Simulation summary

## BaZnGa2 in R-3m
DFT (r2SCAN) results
ΔH_f: -0.38 eV atom⁻¹

## HfFeB4 in Pbam
DFT (r2SCAN) results
ΔH_f: -0.61 eV atom⁻¹

## Ti6Fe5 in Immm
DFT (r2SCAN) results
ΔH_f: -0.10 eV atom⁻¹

## Ac2SeS2 in P-3m1
r2SCAN+rVV10 results
ΔH_f: -2.49 eV atom⁻¹

## Hf12In3Al in P4/mmm
DFT (r2SCAN) results
ΔH_f: -0.20 eV atom⁻¹

## Ba2RhZn6 in P-3m1
DFT (r2SCAN) results
ΔH_f: -0.20 eV atom⁻¹

## C14H11Cl2NO in Cc
r2SCAN+rVV10 results
ΔH_f: -0.12 eV atom⁻¹

## Sr3AuGe3 in C2/m
DFT (r2SCAN) results
ΔH_f: -0.74 eV atom⁻¹

## CaMg4Cu2 in Cmmm
DFT (r2SCAN) results
ΔH_f: -0.04 eV atom⁻¹

## Bi3Ga5O12 in Ia-3d
DFT (r2SCAN) results
ΔH_f: -1.78 eV atom⁻¹

## C8H16CuN6O7 in P-1
r2SCAN+rVV10 results
ΔH_f: -0.50 eV atom⁻¹

## Na3Nd2DyTe6 in C2/m
r2SCAN+rVV10 results
ΔH_f: -1.57 eV atom⁻¹

## Ba2ZnBiAs in P2_1/m
r2SCAN+rVV10 results
ΔH_f: -1.03 eV atom⁻¹

## CrRh12Zn3 in P4/mmm
DFT (r2SCAN) results
ΔH_f: -0.14 eV atom⁻¹

## Tl2NpI2Br4 in C2/m
r2SCAN+rVV10 results
ΔH_f: -1.23 eV atom⁻¹

## YAgZnAl in F-43m
DFT (r2SCAN) results
ΔH_f: -0.35 eV atom⁻¹

## YZrFe2Ge2C in Cm
DFT (r2SCAN) results
ΔH_f: -0.54 eV atom⁻¹

## Ti6NbZn in P4/mmm
DFT (r2SCAN) results
ΔH_f: -0.02 eV atom⁻¹

## La2ScAl in P4mm
DFT (r2SCAN) results
ΔH_f: -0.18 eV atom⁻¹

## Tl2Cu3CrF12 in C2/m
r2SCAN+U results
ΔH_f: -2.14 eV atom⁻¹

## C16H23N3O5 in P1
r2SCAN+rVV10 results
ΔH_f: -0.28 eV atom⁻¹

## Ta3RuB7 in Cmcm
DFT (r2SCAN) results
ΔH_f: -0.56 eV atom⁻¹

## CsInBiH in P3m1
r2SCAN+rVV10 results
ΔH_f: -0.36 eV atom⁻¹

## Pb4PoS3 in Amm2
r2SCAN+rVV10 results
ΔH_f: -0.53 eV atom⁻¹